First-principles data

Task: estimate the DFT (r2SCAN) result for delta-tungsten carbide (under 5 GPa).
Answer: ρ0λ along c 31.16 10⁻¹⁶ Ω m²

Q: What does GW (G0W0@PBEsol) give for PbTiO3 in P4mm (+2.25% biaxial strain in the (001) plane)?
A: The calculated Eg^dir is 3.511 eV.

Task: estimate the PET-OMat-S (machine-learned potential) result for CdZn₂Te₃ in #119.
Answer: enthalpy of formation -0.46 eV atom⁻¹

Q: What does DFT (r2SCAN) give for hexagonal titanium diboride (under uniaxial strain of +2.4% in the [11̄00] direction, other dimensions fixed) (remark: without LO-TO splitting)?
A: The ω_max(Γ) is 867 cm⁻¹.

Task: estimate the PET-OMAD-S (machine-learned potential) result for NbRh3 in Pm-3m (remark: without LO-TO splitting).
Answer: ω_max(Γ) 214 cm⁻¹

Q: What does HSE06@PBE give for ordered Ga₀.₅Al₀.₅N in #156 (+2.4% isotropic strain within the (0001) plane)?
A: The calculated energy band gap is 3.83 eV.

Q: What does Stillinger-Weber (force field) give for zinc-blende cadmium telluride (uniaxial strain ε = +1.6% along [110])?
A: The strain energy is 1.089 meV per atom and the applied uniaxial stress (σ > 0 for tension) is 0.627 GPa.

Q: What does optB88-vdW give for Cs2AuSbCl6 in Fm-3m (on the lattice of Cs2AgSbCl6)?
A: The calculated energy band gap is 0.22 eV.

Q: What does DFT (PBEsol) give for hexagonal nickel selenide?
A: The elastic stiffness constant C13 is 100.5 GPa, the elastic stiffness constant C33 is 202.0 GPa, the elastic stiffness constant C44 is 23.99 GPa, the Voigt-Reuss-Hill Poisson ratio ν_VRH is 0.396, the longitudinal sound velocity vl (polycrystalline) is 4.809 km s⁻¹ and the isotropic aggregate VS is 1.998 km s⁻¹.

Q: What does PBE0@PBE give for Mg₃PbSe₄ in #215 (in the unit cell of Mg₃HgSe₄)?
A: The calculated Eg^dir is 3.023 eV.

Task: estimate the PBE+D3 result for AlBP₂ in #115 (uniaxial strain ε = -2% along [100]).
Answer: mean atomic volume 15.6 Å³ per atom

Q: What does DFT (PBEsol) give for rock-salt barium sulfide (-1.5% isotropic strain within the (111) plane)?
A: The direction-averaged hole mass mh (harmonic mean) is 0.550 mₑ, the isotropic shear modulus μ (Hill approximation) is 26.63 GPa, the Hill Young's modulus EH is 67.82 GPa, the strain energy is 3.458 meV per atom and the mean in-plane stress (negative in compression) is -1.116 GPa.

Q: What does DFT (r2SCAN) give for MoVC₂ in #164?
A: The electronic density of states near the Fermi level (within about 0.2 eV) is 0.757 states/eV per atom and the Fermi velocity averaged over the Fermi surface is 3.018 10⁵ m/s.

Q: What does AM05 give for GeSi3 in P3m1 (-1.6% biaxial strain in the (0001) plane)?
A: The strain energy is 7.298 meV per atom and the mean in-plane stress (negative in compression) is -3.600 GPa.

Q: What does GFN1-xTB (tight binding) give for 3C-silicon carbide (uniaxial strain ε = +1% along [110])?
A: The direction-averaged hole mass mh (harmonic mean) is 0.724 mₑ, the strain energy is 1.222 meV per atom and the applied uniaxial stress (σ > 0 for tension) is 3.466 GPa.
As measured, unstrained SiC (3C, F-43m) has a hole mass of 0.45 m_e.

Q: What does DFT (PBEsol) give for K2Te in Fm-3m (+2% biaxial strain in the (001) plane, other dimensions held)?
A: The effective mass of electrons is 0.29 mₑ.